First-principles data

Calculations on C on O's site with added H near the interface of amorphous Al2O3 on β-Ga2O3(-201) (3.4 Å into the β-Ga2O3 from interface 1) with DFT (r2SCAN) (remark: one site in one model; includes a wider rearrangement of the stack; the same calculation in HSE06 missed its lab check) yield a (+3/+1) charge-state transition level above the valence-band edge of β-Ga2O3 of 1.56 eV. Calculations on an O vacancy with 2 N in place of 2 O beside it near the interface of amorphous SiO2 on β-Ga2O3(-201) (1.0 Å into the β-Ga2O3 from interface 1) with TASK (remark: one site in one model; the defect moves or rebonds away from this site; includes a wider rearrangement of the stack; the same calculation in HSE06 missed its lab check) yield a (+1/0) charge-state transition level above the valence-band edge of β-Ga2O3 of 1.50 eV and a (0/-2) charge-state transition level above the valence-band edge of β-Ga2O3 of 4.22 eV.